Simulation summary

Zr2SSe3 [P3m1] by PBE+D3(BJ) (remark: doubtful) → DOS near E_F (about ±0.4 eV) 0.275 states/eV per atom
Mo3ReS8 [Imm2], +5.4% shear strain between [001] and [010] by GGA-PBE → DOS near E_F (about ±0.4 eV) 0.238 states/eV per atom
CaAgCoAs2 [I-4m2], -1.5% biaxial strain in the (001) plane, other dimensions held by optB88-vdW → DOS near E_F (about ±0.4 eV) 0.707 states/eV per atom, highest spin moment of any atom 1.095 μB
Re4Se3Te5 [P3m1] by GGA-PBE → DOS near E_F (about ±0.4 eV) 0.745 states/eV per atom, spin polarization P close to the Fermi level 25.04 %, highest spin moment of any atom 0.724 μB
W2Ti2C3Si [P-3m1], +1.2% shear strain between [11-20] and [1-100] by GGA-PBEsol → DOS near E_F (about ±0.4 eV) 0.401 states/eV per atom, energy difference ΔE with respect to the unstrained lattice 0.696 meV atom⁻¹, τ_shear 1.603 GPa
Ta5N6 [P63/mcm], +3% biaxial strain in the (10-10) plane by GGA-PBEsol → DOS near E_F (about ±0.4 eV) 0.283 states/eV per atom, energy difference ΔE with respect to the unstrained lattice 35.91 meV atom⁻¹, mean biaxial stress (tension positive) 17.16 GPa
WTaCN [Pm], +4.5% biaxial strain in the (001) plane, other dimensions held by GGA-PBEsol → DOS near E_F (about ±0.4 eV) 0.347 states/eV per atom, energy difference ΔE with respect to the unstrained lattice 102.3 meV atom⁻¹, mean biaxial stress (tension positive) 30.93 GPa
HfTi4Se10 [P-3m1], +0.8% biaxial strain in the (0001) plane by GGA-PBE (remark: doubtful: the average over energy may be far from the value at the Fermi level itself, and can even change the other way) → DOS near E_F (about ±0.4 eV) 0.287 states/eV per atom